DFT results

ωB97X-D3(BJ) run on saddle point for the gas-phase SiHI₂NH₂ + NH₃ → SiI₂(NH₂)₂ + H₂ protonolysis reaction, singlet PES finished: forming H–H bond length = 1.08 Å, Mayer bond order of the nascent H–H bond = 0.43
ωB97X-D3(BJ) run on reactant complex of the gas-phase protolysis TaH(NH2)2Cp2 + NH3 → Ta(NH2)3Cp2 + H2, spin-zero state finished: H–H distance (bond formed in the reaction) = 2.20 Å, Mayer bond index for the H-H bond formed by the reaction = 0.00